[r2SCAN] InBa2O4 (0 0 1) (I4/mmm), 13.1 Å slab: work function Φ = 4.21 eV
[PBEsol] Pt2Ca (10-10) (P63/mmc), 9.3 Å slab: work function Φ = 3.35 eV
[HISS+SOC] V5TaC4, slab cut parallel to the (100) plane, ~12 Å thick, indexed on the ordered crystal's axes, outermost V replaced by W: work function Φ = 4.41 eV
[rev-vdW-DF2] CsCuF3 (I4/mcm), (100) surface, 9.7 Å film: work function Φ = 5.67 eV
[PBEsol] SnCuCa (1 0 0) (P4/nmm), 8.9 Å slab: work function Φ = 3.73 eV
[PBEsol] La2Sb (0 0 1) (Pnma), 5.2 Å slab: work function Φ = 2.99 eV
[r2SCAN] YbF3 (0 1 0) (Pnma), 6.8 Å slab: work function Φ = 8.52 eV
[LDA] Ni2B (0 0 1) (Pnma), 9.3 Å slab: work function Φ = 5.16 eV
[PBEsol+U+SOC] PrCd2, (10-10) film, about 9 Å thick, with Li for the outermost Cd: work function Φ = 3.49 eV
[HSEsol+SOC] PtCsF6 (11-20) (R-3m), 12.0 Å slab: work function Φ = 8.46 eV
[HISS] GaNi2Pt (1 0 0) (I-4m2), 3.7 Å slab: work function Φ = 4.96 eV
[r2SCAN] NiMnSrGe2 (1 0 0) (I-4m2), 8.3 Å slab: work function Φ = 3.86 eV
[r2SCAN] Pd2Ti3 (1 1 0) (P4/mmm), 8.0 Å slab (remark: doubtful): work function Φ = 4.03 eV
[PBEsol] ZnTi2N MAX phase (10-10), 12.9 Å slab: work function Φ = 3.95 eV
[PBEsol] Zr4Ta2C5 (C2/m), (010) surface, 9.7 Å film: work function Φ = 3.36 eV
[PBEsol] FeTaB (10-10) (P-62m), 5.1 Å slab: work function Φ = 3.91 eV
[HSE06] Ga2Zn3Ag2 (0 0 1) (C2/m), 6.5 Å slab (remark: doubtful): work function Φ = 4.57 eV
[r2SCAN+SOC] Pt2Ir (10-10) (P-3m1), 7.2 Å slab: work function Φ = 5.52 eV
[r2SCAN+SOC] VRuAg2 (P4/nmm), (101) surface, 8.6 Å film: work function Φ = 4.31 eV
[HSE06] WB2 (11-20) (R-3m), 6.0 Å slab: work function Φ = 4.85 eV
[r2SCAN+SOC] ZnAu2Y3 (1 1 0) (P4/mmm), 12.6 Å slab: work function Φ = 3.43 eV
[vdW-DF3-opt1] AlIrZrMg (1 1 0) (F-43m), 11.3 Å slab: work function Φ = 3.91 eV
[HISS] TiZrSe2Te2 (Pm), ultrathin sheet, number of layers: 1: work function Φ = 5.04 eV
[PBEsol] AlW2 (11-20) (P-3m1), 8.9 Å slab: work function Φ = 4.94 eV